crystal	system	theory	remark	electronic work function (eWF) [eV]
clean (111) facet of Cu	full inhibitor layer of thiophene (bound by thiophene → C4H3S* + ½ H2), grafting density 4.7 molecules/nm², 1.48 nm² simulation cell	r²SCAN+rVV10	the full layer is unfavourable at 200 °C and 100 Pa	3.19